Simulation summary

According to DFT (r2SCAN), YZr2Ga (Cmcm) has a G-modulus of 32.4 GPa, a Young's modulus of 84.9 GPa, a Poisson's ratio (μ) of 0.31, a crystal density of 5.98 g cm⁻³, a bulk modulus of 73.4 GPa and an elastic anisotropy index Aᵁ of 0.98.